Relaxed structures from a DFT study of Te on Sb's site at the Sb core of the 30° Shockley partial in AlSb (F-43m)

They can include metastable forms and reference structures, such as a clean host or a free molecule. Learned potentials proposed many of the starting structures, and made any amorphous part.

The defect in the dipole's cell (Al288Sb287Te, charge +1), relaxed in r2SCAN:
576
Lattice="23.3494 -21.4254 1.0394 22.1577 21.4254 -0.9375 0 0 17.4789" pbc="T T T"
Sb 13.612 10.252 -0.4
Al 16.155 11.133 -0.262
Al 31.289 11.128 -0.327
Sb 18.732 6.686 -0.211
Sb 26.308 6.666 -0.179
Al 28.823 7.548 -0.238
Al 21.262 7.565 -0.176
Sb 21.23 10.238 -0.19
Sb 28.787 10.222 -0.241
Al 23.754 11.122 -0.185
Sb 16.183 13.813 -0.234
Al 18.722 14.699 -0.156
Al 26.269 14.687 -0.177
Sb 23.87 3.105 -0.091
Al 18.806 4.016 -0.138
Al 26.386 3.994 -0.118
Sb 23.754 13.798 -0.146
Sb 18.791 17.375 -0.063
Sb 26.298 17.364 -0.097
Al 24.002 0.434 0.04
Al 16.581 0.466 0.05
Al 21.328 18.284 -0.035
Sb 14.122 -0.478 0.14
Al 14.152 -3.153 0.308
Al 29.271 -3.118 0.253
Sb 31.912 -7.56 0.422
Sb 34.465 -3.909 0.416
Al 11.674 -6.883 0.512
Al 34.445 -6.612 0.524
Sb 11.734 -4.251 0.521
Sb 9.129 -7.639 0.649
Al 6.637 -3.143 0.783
Al 37.026 -3.065 0.911
Sb 6.694 -0.453 0.937
Al 4.242 0.491 1.048
Sb 44.899 -0.461 1.168
Al 42.398 0.447 1.233
Sb 4.607 3.146 1.321
Sb 37.194 -0.406 1.367
Al 7.172 4.018 1.396
Sb 7.237 6.695 1.495
Al 37.578 4.077 1.616
Sb 37.619 6.741 1.655
Al 9.788 7.552 1.702
Sb 12.441 3.08 1.827
Sb 35.071 3.257 1.809
Al 32.585 7.612 1.804
Sb 32.566 10.275 1.832
Al 12.344 11.174 1.761
Sb 14.912 6.686 1.869
Sb 30.093 6.675 1.938
Sb 17.43 10.248 1.936
Sb 10.439 -0.668 1.997
Al 14.971 4.011 1.954
Al 30.159 3.998 2.004
Sb 22.526 6.672 2.017
Al 17.45 7.572 1.96
Al 25.048 7.554 2.007
Sb 25.011 10.228 1.996
Al 19.964 11.131 1.993
Al 27.528 11.109 1.953
Sb 19.978 13.807 2.032
Sb 27.517 13.782 1.988
Al 22.505 14.699 2.05
Sb 32.741 -0.454 2.119
Sb 20.077 3.116 2.069
Sb 27.652 3.105 2.07
Al 22.601 3.999 2.082
Sb 22.561 17.375 2.142
Al 25.082 18.284 2.119
Sb 25.302 -0.459 2.219
Al 20.242 0.45 2.244
Al 27.814 0.433 2.181
Sb 17.732 -0.447 2.294
Al 12.822 0.458 2.256
Sb 20.4 -18.298 2.396
Al 22.918 -17.389 2.359
Sb 22.99 -14.714 2.442
Al 22.992 -6.687 2.448
Sb 22.926 -4.015 2.372
Al 17.882 -3.118 2.404
Al 25.45 -3.129 2.379
Al 17.971 -13.807 2.505
Al 25.517 -13.822 2.452
Sb 17.977 -11.135 2.533
Sb 25.546 -11.145 2.483
Al 28.078 -10.259 2.53
Al 20.494 -10.249 2.483
Sb 20.471 -7.575 2.465
Sb 28.072 -7.582 2.5
Sb 15.381 -4.031 2.501
Sb 30.564 -4.011 2.48
Al 33.091 -3.077 2.532
Al 15.422 -6.708 2.55
Al 30.606 -6.687 2.581
Al 10.394 -3.282 2.624
Al 35.055 0.717 2.618
Sb 33.166 -11.178 2.69
Al 12.933 -10.296 2.676
Sb 12.923 -7.63 2.715
Sb 35.717 -7.555 2.741
Al 7.865 -6.76 2.847
Sb 7.885 -4.095 2.907
Al 38.266 -6.7 2.98
Al 8.161 0.464 3.005
Sb 38.326 -4.021 3.07
Al 40.888 -3.143 3.171
Sb 3.08 -0.46 3.241
Al 0.585 0.46 3.302
Sb 41.151 -0.473 3.399
Al 38.653 0.399 3.503
Sb 8.501 3.088 3.562
Sb 38.801 3.101 3.75
Al 11.076 3.918 3.944
Sb 11.075 6.619 3.917
Al 36.365 7.605 3.861
Al 33.868 4.175 4.005
Sb 33.827 6.815 3.996
Al 13.61 7.558 4.03
Sb 13.612 10.251 3.972
Al 31.305 11.132 4.036
Al 28.832 7.562 4.128
Sb 28.795 10.235 4.126
Al 16.152 11.139 4.11
Sb 16.174 13.822 4.141
Sb 16.257 3.117 4.179
Sb 31.425 3.104 4.176
Al 18.794 4.004 4.235
Al 26.388 3.995 4.248
Sb 18.725 6.678 4.16
Sb 26.318 6.67 4.188
Al 21.256 7.561 4.195
Sb 21.23 10.237 4.179
Al 23.755 11.125 4.185
Sb 23.764 13.802 4.222
Al 18.714 14.7 4.22
Al 26.283 14.696 4.189
Al 31.52 0.408 4.329
Sb 23.875 3.108 4.275
Sb 18.774 17.376 4.32
Sb 26.342 17.376 4.271
Al 21.31 18.282 4.341
Sb 21.538 -0.453 4.416
Sb 29.019 -0.462 4.411
Al 24.043 0.438 4.396
Al 16.41 0.455 4.445
Sb 24.163 -18.289 4.538
Al 19.144 -17.4 4.597
Al 26.698 -17.382 4.553
Sb 26.779 -14.707 4.641
Al 21.729 -13.823 4.634
Sb 24.258 -7.579 4.642
Sb 19.152 -4.018 4.583
Sb 26.728 -4.023 4.588
Al 21.664 -3.123 4.551
Al 29.255 -3.124 4.63
Sb 13.877 -0.466 4.564
Sb 19.212 -14.72 4.673
Al 29.318 -13.821 4.71
Sb 21.749 -11.145 4.666
Sb 29.359 -11.139 4.729
Al 16.72 -10.258 4.729
Al 24.274 -10.255 4.663
Sb 16.698 -7.586 4.718
Al 19.211 -6.691 4.652
Al 26.788 -6.696 4.67
Al 14.099 -3.135 4.672
Sb 14.214 -11.162 4.827
Al 31.9 -10.25 4.849
Sb 31.917 -7.556 4.79
Sb 34.484 -3.907 4.781
Al 11.62 -6.699 4.878
Al 34.452 -6.612 4.89
Sb 11.593 -3.999 4.894
Sb 9.128 -7.623 5.011
Al 6.706 -3.153 5.139
Sb 6.978 -0.472 5.245
Al 35.115 0.716 5.234
Al 37.067 -3.099 5.259
Al 4.445 0.459 5.378
Sb 44.82 -0.461 5.562
Al 42.32 0.45 5.639
Sb 37.43 -0.473 5.715
Sb 4.638 3.13 5.679
Al 7.192 4.008 5.743
Sb 7.248 6.688 5.852
Al 37.605 4.08 5.955
Sb 37.628 6.742 6.025
Sb 35.115 3.234 6.133
Al 9.794 7.553 6.064
Al 12.344 11.177 6.13
Sb 12.399 3.052 6.219
Sb 14.899 6.667 6.243
Al 32.578 7.622 6.207
Sb 32.564 10.282 6.213
Al 14.947 3.986 6.331
Al 30.148 4.003 6.341
Sb 30.086 6.68 6.307
Al 17.44 7.561 6.33
Sb 17.427 10.239 6.303
Al 27.527 11.105 6.321
Sb 20.084 3.117 6.435
Sb 27.644 3.106 6.44
Al 22.606 4 6.45
Sb 22.529 6.672 6.385
Al 25.05 7.553 6.373
Sb 25.01 10.226 6.364
Al 19.962 11.125 6.361
Sb 19.982 13.802 6.397
Sb 27.512 13.777 6.362
Al 22.508 14.697 6.414
Sb 32.96 -0.393 6.472
Sb 22.572 17.374 6.502
Al 25.095 18.288 6.474
Sb 17.763 -0.453 6.591
Sb 25.27 -0.463 6.611
Al 20.265 0.449 6.575
Al 27.771 0.433 6.582
Al 22.906 -17.388 6.732
Sb 20.383 -18.296 6.77
Sb 22.985 -14.712 6.812
Al 25.511 -13.813 6.824
Sb 20.469 -7.575 6.84
Al 22.99 -6.689 6.822
Sb 15.384 -4.039 6.833
Sb 22.924 -4.017 6.752
Sb 30.589 -3.989 6.844
Al 17.885 -3.123 6.755
Al 25.446 -3.131 6.755
Al 12.664 0.437 6.805
Al 17.977 -13.805 6.873
Sb 17.978 -11.133 6.907
Sb 25.547 -11.137 6.851
Al 20.495 -10.248 6.856
Al 28.081 -10.25 6.902
Sb 28.082 -7.571 6.869
Al 15.428 -6.713 6.902
Al 30.618 -6.671 6.949
Al 33.122 -3.043 6.889
Al 12.933 -10.299 7.009
Sb 12.926 -7.635 7.001
Sb 33.168 -11.178 7.057
Sb 35.712 -7.552 7.114
Al 7.86 -6.771 7.215
Al 10.369 -3.278 7.195
Sb 7.864 -4.109 7.314
Al 38.259 -6.695 7.362
Sb 38.306 -4.014 7.468
Sb 3.125 -0.453 7.53
Al 40.866 -3.133 7.553
Al 0.624 0.461 7.617
Al 8 0.493 7.561
Sb 10.368 -0.661 7.818
Sb 41.056 -0.456 7.821
Al 38.55 0.474 7.963
Sb 8.461 3.118 7.954
Sb 38.785 3.148 8.135
Al 36.361 7.611 8.228
Al 11.052 3.934 8.322
Al 33.867 4.053 8.348
Sb 11.065 6.631 8.29
Sb 13.612 10.252 8.34
Sb 33.852 6.726 8.353
Al 13.605 7.56 8.399
Al 31.289 11.128 8.406
Sb 16.279 3.118 8.544
Sb 31.39 3.133 8.534
Sb 18.732 6.686 8.528
Al 28.823 7.548 8.501
Sb 21.23 10.239 8.549
Sb 28.787 10.221 8.496
Al 16.155 11.133 8.477
Sb 16.183 13.814 8.506
Al 31.607 0.469 8.616
Sb 23.871 3.105 8.648
Al 18.805 4.016 8.6
Al 26.386 3.994 8.621
Sb 26.308 6.666 8.561
Al 21.262 7.565 8.564
Al 23.755 11.123 8.554
Sb 23.755 13.799 8.594
Al 18.722 14.699 8.583
Al 26.271 14.688 8.558
Sb 26.307 17.364 8.649
Sb 29.098 -0.452 8.745
Sb 18.791 17.375 8.676
Al 21.328 18.284 8.703
Sb 21.489 -0.453 8.797
Al 24.003 0.434 8.779
Al 16.582 0.465 8.783
Sb 24.174 -18.289 8.897
Al 26.708 -17.385 8.907
Al 21.648 -3.122 8.923
Sb 14.124 -0.48 8.871
Al 19.144 -17.395 8.976
Sb 19.212 -14.716 9.046
Sb 26.783 -14.71 9
Al 21.73 -13.821 9.006
Sb 21.754 -11.144 9.035
Al 24.278 -10.253 9.035
Sb 24.266 -7.577 9.011
Al 19.201 -6.689 9.023
Al 26.795 -6.69 9.039
Sb 19.131 -4.015 8.955
Sb 26.742 -4.015 8.955
Al 14.153 -3.156 9.024
Al 29.271 -3.118 8.993
Al 29.324 -13.831 9.071
Sb 29.36 -11.147 9.095
Al 16.709 -10.26 9.1
Sb 16.684 -7.585 9.087
Sb 14.191 -11.139 9.196
Al 31.898 -10.254 9.217
Sb 31.912 -7.559 9.161
Al 11.675 -6.882 9.227
Sb 11.731 -4.25 9.238
Sb 34.465 -3.909 9.155
Al 34.444 -6.612 9.263
Sb 9.13 -7.639 9.375
Al 6.649 -3.144 9.511
Al 37.026 -3.065 9.649
Sb 6.694 -0.453 9.674
Al 4.242 0.491 9.785
Sb 44.899 -0.461 9.905
Al 42.398 0.447 9.971
Sb 37.194 -0.406 10.106
Sb 4.607 3.145 10.06
Al 7.172 4.019 10.132
Sb 7.236 6.696 10.234
Al 37.578 4.076 10.355
Sb 37.62 6.74 10.394
Al 9.788 7.553 10.441
Sb 35.072 3.257 10.549
Al 32.585 7.61 10.543
Al 12.344 11.175 10.501
Sb 12.44 3.082 10.565
Sb 14.912 6.685 10.608
Sb 32.566 10.275 10.568
Sb 10.437 -0.645 10.746
Al 14.971 4.01 10.691
Al 30.159 3.998 10.743
Sb 30.093 6.676 10.677
Al 17.45 7.571 10.7
Al 25.048 7.554 10.746
Sb 17.43 10.247 10.676
Sb 25.012 10.229 10.735
Al 19.964 11.13 10.732
Al 27.53 11.109 10.689
Sb 27.517 13.783 10.726
Sb 20.077 3.115 10.808
Sb 27.653 3.106 10.809
Al 22.601 3.999 10.821
Sb 22.526 6.671 10.757
Sb 19.978 13.807 10.771
Al 22.504 14.698 10.789
Sb 32.741 -0.454 10.859
Al 27.815 0.433 10.92
Sb 22.559 17.375 10.881
Al 25.078 18.285 10.855
Sb 25.303 -0.459 10.959
Sb 17.733 -0.448 11.029
Al 20.244 0.449 10.983
Al 12.83 0.462 10.982
Sb 20.4 -18.298 11.135
Al 22.918 -17.39 11.097
Sb 22.929 -4.015 11.114
Al 17.889 -3.117 11.144
Al 25.453 -3.129 11.12
Sb 22.991 -14.714 11.18
Al 17.973 -13.809 11.245
Al 25.517 -13.822 11.191
Sb 25.546 -11.145 11.221
Al 20.496 -10.25 11.223
Sb 20.474 -7.577 11.203
Sb 28.072 -7.582 11.239
Al 22.995 -6.688 11.187
Sb 15.379 -4.041 11.222
Sb 30.565 -4.011 11.22
Sb 17.979 -11.137 11.271
Al 28.078 -10.259 11.269
Al 15.439 -6.717 11.289
Al 30.606 -6.687 11.321
Al 10.365 -3.267 11.284
Al 33.092 -3.077 11.272
Sb 33.166 -11.177 11.429
Al 12.934 -10.305 11.415
Sb 12.933 -7.629 11.431
Al 35.055 0.717 11.358
Sb 35.716 -7.554 11.48
Al 7.867 -6.766 11.567
Al 38.266 -6.7 11.72
Sb 7.885 -4.099 11.66
Al 8.146 0.471 11.745
Sb 38.325 -4.021 11.809
Al 40.887 -3.143 11.909
Sb 3.076 -0.459 11.978
Al 0.582 0.46 12.041
Sb 41.151 -0.473 12.138
Al 38.653 0.399 12.242
Sb 8.499 3.091 12.301
Sb 38.802 3.101 12.49
Al 36.366 7.603 12.6
Al 11.075 3.918 12.682
Al 33.868 4.174 12.744
Sb 11.074 6.619 12.656
Sb 33.828 6.815 12.735
Sb 13.612 10.251 12.711
Al 13.61 7.557 12.769
Al 16.152 11.139 12.849
Al 31.311 11.126 12.775
Sb 16.251 3.11 12.919
Sb 31.425 3.104 12.915
Sb 18.722 6.674 12.9
Sb 26.32 6.672 12.928
Al 21.255 7.559 12.935
Al 28.834 7.564 12.867
Sb 21.23 10.235 12.918
Sb 28.797 10.24 12.865
Al 23.755 11.123 12.924
Sb 16.173 13.821 12.88
Al 26.284 14.695 12.928
Sb 23.876 3.109 13.014
Al 18.792 3.999 12.975
Al 26.389 3.997 12.988
Sb 23.765 13.802 12.961
Al 18.713 14.7 12.959
Sb 26.335 17.376 13.009
Al 24.044 0.439 13.135
Al 31.521 0.408 13.069
Sb 18.772 17.376 13.059
Al 21.306 18.283 13.079
Sb 21.538 -0.453 13.156
Sb 29.02 -0.462 13.151
Al 16.417 0.448 13.184
Sb 24.163 -18.288 13.277
Al 19.144 -17.401 13.336
Al 26.697 -17.381 13.291
Sb 19.153 -4.02 13.323
Sb 26.73 -4.023 13.328
Al 21.666 -3.123 13.29
Sb 13.866 -0.462 13.303
Sb 19.213 -14.721 13.413
Sb 26.778 -14.707 13.38
Al 21.73 -13.823 13.373
Al 29.317 -13.82 13.448
Sb 21.75 -11.146 13.405
Al 24.275 -10.255 13.403
Sb 24.259 -7.58 13.382
Al 19.22 -6.693 13.391
Al 26.789 -6.697 13.41
Al 14.17 -3.11 13.403
Al 29.257 -3.124 13.37
Sb 29.358 -11.139 13.468
Al 16.725 -10.265 13.469
Sb 16.707 -7.592 13.458
Sb 31.917 -7.556 13.53
Sb 34.484 -3.907 13.52
Sb 14.217 -11.163 13.567
Al 31.899 -10.25 13.589
Al 11.632 -6.811 13.615
Al 34.452 -6.612 13.63
Te 11.585 -4.009 13.632
Sb 9.113 -7.616 13.749
Al 6.69 -3.137 13.876
Al 37.067 -3.099 13.998
Sb 6.967 -0.463 13.984
Al 35.115 0.716 13.973
Al 4.432 0.463 14.117
Sb 44.819 -0.461 14.302
Al 42.32 0.45 14.379
Sb 4.635 3.132 14.419
Sb 37.431 -0.473 14.455
Al 7.19 4.01 14.483
Sb 7.247 6.69 14.591
Al 37.605 4.079 14.695
Sb 37.629 6.742 14.764
Al 9.794 7.553 14.804
Sb 35.116 3.233 14.873
Al 32.579 7.622 14.946
Al 12.344 11.177 14.87
Sb 12.4 3.056 14.958
Sb 14.899 6.667 14.982
Sb 30.087 6.681 15.047
Sb 17.427 10.239 15.042
Sb 32.564 10.284 14.955
Al 14.949 3.986 15.073
Al 30.148 4.004 15.081
Sb 22.529 6.671 15.124
Al 17.441 7.56 15.069
Al 25.05 7.552 15.112
Sb 25.01 10.226 15.104
Al 19.962 11.124 15.1
Al 27.528 11.103 15.063
Sb 19.981 13.801 15.136
Sb 27.509 13.775 15.102
Sb 32.961 -0.393 15.212
Sb 20.083 3.115 15.175
Sb 27.644 3.106 15.179
Al 22.606 3.999 15.189
Al 22.508 14.697 15.154
Sb 22.567 17.374 15.24
Al 25.086 18.29 15.213
Sb 17.762 -0.453 15.334
Al 20.266 0.449 15.315
Al 27.772 0.434 15.322
Sb 25.271 -0.462 15.351
Sb 20.383 -18.296 15.51
Al 22.905 -17.388 15.472
Sb 22.925 -4.017 15.491
Al 17.882 -3.122 15.49
Al 25.447 -3.131 15.494
Sb 22.985 -14.712 15.552
Al 17.979 -13.807 15.613
Al 25.511 -13.813 15.563
Sb 17.98 -11.135 15.648
Sb 25.547 -11.137 15.591
Al 28.081 -10.25 15.642
Al 20.497 -10.25 15.596
Sb 20.471 -7.576 15.582
Sb 28.082 -7.571 15.609
Al 15.443 -6.721 15.642
Al 22.992 -6.69 15.562
Sb 15.371 -4.045 15.585
Sb 30.59 -3.989 15.584
Al 33.123 -3.043 15.629
Al 12.675 0.446 15.553
Al 12.934 -10.307 15.748
Al 30.618 -6.671 15.688
Sb 33.167 -11.178 15.797
Sb 12.937 -7.632 15.763
Sb 35.712 -7.552 15.853
Al 7.86 -6.781 15.972
Sb 7.841 -4.117 16.042
Al 10.323 -3.256 16.034
Al 38.259 -6.695 16.102
Sb 38.306 -4.014 16.208
Al 40.865 -3.133 16.293
Sb 3.122 -0.452 16.272
Al 7.984 0.5 16.3
Al 0.621 0.461 16.357
Sb 10.367 -0.632 16.546
Sb 41.057 -0.456 16.561
Al 38.55 0.474 16.703
Sb 8.461 3.121 16.693
Sb 38.785 3.148 16.875
Sb 11.065 6.629 17.029
Al 36.361 7.612 16.966
Al 11.055 3.933 17.067
Al 33.867 4.053 17.087
Sb 33.852 6.727 17.093
Al 13.605 7.559 17.139
Sb 16.279 3.119 17.286
Sb 31.391 3.133 17.273
Al 31.607 0.469 17.355
Sb 21.488 -0.452 17.538
Sb 29.099 -0.451 17.485
Sb 24.173 -18.288 17.637
Al 26.707 -17.384 17.649
Al 19.144 -17.395 17.716
Sb 26.783 -14.709 17.74
Al 21.73 -13.821 17.746
Sb 19.126 -4.014 17.692
Sb 26.741 -4.015 17.695
Al 21.644 -3.122 17.659
Sb 19.212 -14.716 17.786
Al 29.324 -13.831 17.812
Sb 21.754 -11.144 17.776
Sb 29.36 -11.147 17.835
Al 16.709 -10.259 17.839
Al 24.278 -10.253 17.774
Sb 16.683 -7.584 17.835
Sb 24.266 -7.577 17.752
Al 19.2 -6.689 17.763
Al 26.795 -6.69 17.778
Sb 14.191 -11.139 17.937
Al 31.899 -10.254 17.957
